DFT results

r²SCAN predicts that Mn<sub>2</sub>S<sub>3</sub> (R-3c) (at 4.5 gigapascals) has a DOS near E<sub>F</sub> (about ±0.2 eV) of 0.417 states/eV per atom and a largest local magnetic moment (spin contribution) of 2.680 Bohr magnetons.